{"formula": "a free-standing (110) film of 4 cation layers cut from non-polar orthorhombic (Pbcn) HfO2", "case": "indexed on a 4.9 × 5.7 × 5.2 Å cell, with 3 H2O taken up on each face per 39 Å² cell", "xc": "one-shot HSE06 on r2SCAN+rVV10 orbitals and geometries", "remark": "not checked against measurements; some molecules are loosely bound and turn easily; sensitive to the arrangement of H; the k-mesh can miss a band edge", "average bulk-based EA of the two surfaces [eV]": 1.60}